When unstrained ScTe (NiAs type, P63/mmc) is measured, a = 4.12, c = 6.748 Å. When unstrained ScTe (hexagonal, P63/mmc) is measured, the density is 5.65 g/cm³ (298 K). With r²SCAN, we obtain for NiAs-type ScTe (P63/mmc) (+2% biaxial strain in the (11-20) plane) a lattice constant a of 4.181 Å, a cell length c of 7.062 Å, a density of 5.464 g/cm³, an avg. NN distance r_NN of 2.965 Å, a smallest first-neighbour distance of scandium of 2.965 Å and a largest Sc–ligand distance in the first coordination shell of 2.988 Å.